Calculated properties

At the PBEsol on r2SCAN+rVV10 geometries level, perovskite-phase SrTiO₃ with La occupying 1 of the Sr sites and Al occupying 1 of the Ti sites in 4 formula units (lowest arrangement found, (001) film at -1% biaxial strain, space group P2, pseudocubic axes a ≤ b) (remark: this method missed its lab check; for one orientation of the dopants) shows an optical permittivity along a of 5.66, an optical permittivity along b of 5.79 and an optical permittivity along c of 5.70.

According to PBE0-D3(BJ)/SMD//B3LYP-D4, HF₂⁻-induced splitting of Si(CH₃)₃-NHSiH₃ (SiCN model cluster) at its Si–N bond under aqueous conditions (3 further explicit waters, etchant at 1 mol/L, associative path) (remark: this method missed its lab check; ωB97M-V's Si-N barriers are far below those from measured etch rates) has a Gibbs energy barrier at 25 °C (largest rise from the reactants or any minimum reached first) of 84.7 kJ/mol and a log10 of the Eyring rate per bond in s⁻¹ (25 °C, 1 mol/L of etchant) of -2.0.

At the rev-vdW-DF2//r2SCAN+rVV10 level, the reaction F* + BuSH → SBu* + HF (BuSH = butanethiol) on a-Si₃N₄ with 4.3 F/nm² and 4.3 NH/nm² (1.16 nm² cell) (remark: not checked against measurements; its edge-sharing tetrahedra may be unusually reactive; one patch of a glass that a learned potential made; the slab has a lower form) shows a reaction energy (from the separated reactants to the adsorbed products) of 0.30 eV, a reaction energy (from the separated reactants to the separated products) of 0.70 eV and a desorption energy of the gaseous product of 0.40 eV.

According to DD-PBE0 on HSE06 geometries, N at an interstitial site in beta-gallium oxide (charge +1, spin 1, about Cs symmetry, nucleus: N with 1 O at 1.22 Å and 2 Ga at 2.04 to 2.05 Å, part of the defect and with the most spin) has an isotropic ¹⁴N hyperfine coupling a of 16.4 MHz, an axial ¹⁴N hyperfine coupling b (A∥ = a + 2b) of -15.7 MHz, a quadrupole coupling eQVzz/h of ¹⁴N of 1.68 MHz and a net spin on the atom (in its Voronoi cell) of 1.076 electrons.

According to r²SCAN, a V_N in an a-SiO₂ stack with TiN(001) electrodes on both sides and 1.7 excess O/nm² (in the electrode's outer plane at interface 1, at a site bonded to 5 Ti, 8.6×10¹³ per cm²) (remark: one site in one model; only its sign was checked against measurements) has a shift of the electron barrier (positive if the effective work function rises) of -0.02 eV.

At the r2SCAN+rVV10 on rescaled r2SCAN geometries level, nitrogen trapped by the silicon vacancy in IrSi (iridium monosilicide) (space group Pnma) (N next to 4 Ir, host Ir displaced off the lattice sites, including the vacancy's formation, N taken from NH3 with release of H2, removed Si referred to the pure element) (remark: not checked against measurements) shows a solution energy (without zero-point energy) of 5.20 eV and a solution energy (with zero-point energy from r2SCAN) of 4.79 eV.

According to HSE06 ΔSCF on r2SCAN+rVV10 geometries, an O atom (in O2; bonded to O, and to Ge of the surface; one of 2 alike) of reacted O3 (split into O (on Ge) and O2 (on Ge)) on clean Ge(100)-p(2×2) surface with asymmetric dimers (coverage 0.78 per nm²) (remark: not checked against measurements; other products may be lower; less sure, as electrons probably drifted into a level that the hole pulls down) has a core-level O 1s binding-energy shift (relative to O bonded to O in gaseous O3) of -5.64 eV.

According to PBEsol ΔSCF on r2SCAN+rVV10 geometries, an O atom (in CH3O3S; bonded to S, and to Hf of the surface; one of 2 alike) of the adsorbed product of the step OH* + MeSO3H → O3SMe* + H2O on OH-terminated m-HfO₂(1̄11) (terminal OH: 2.3 nm⁻², bridging OH: 2.3 nm⁻²) (coverage 0.76 per nm²) (remark: not checked against measurements; the product may have lower forms) has a core-level O 1s binding-energy shift (relative to O bonded to S in gaseous MeSO3H) of -1.01 eV.